Computed values

Calculations on PdCoV6 (Pm-3) with DFT (LDA) (remark: doubtful: it includes the strain energy of another functional's geometry) yield a V3Co–V3Pd mixing energy (Pm-3n endmembers as reference) of 15.04 meV atom⁻¹.